{"formula": "GaAs", "sg": "F-43m, no. 216", "case": "C on Ga's site at the As core of the perfect 60° dislocation, Burgers vector 1/2⟨110⟩, line along ⟨110⟩, glide plane (111), core structure: glide set, with a 5/7 ring and a single period, one defect per 16.0 Å of line", "xc": "HSE06 on r2SCAN geometries", "remark": "the same calculation in r2SCAN missed its lab check in Si; includes the potential of a charged line, which depends on the cell", "dislocation binding energy for a Fermi level 0.17 eV above the valence band maximum, positive if attractive [eV]": 1.40, "dislocation binding energy for a Fermi level 1.08 eV above the valence band maximum, positive if attractive [eV]": 1.40}
{"formula": "InP", "sg": "F-43m, no. 216", "case": "Si on In's site at the P core of the perfect 60° dislocation, Burgers vector 1/2⟨110⟩, line along ⟨110⟩, glide plane (111), core structure: glide set, with a 5/7 ring and a single period, one defect per 16.7 Å of line", "xc": "HSE06 on r2SCAN geometries", "remark": "the same calculation in r2SCAN missed its lab check in Si; includes the potential of a charged line, which depends on the cell", "binding energy to the dislocation in charge state +1 (positive = attractive) [eV]": 0.86}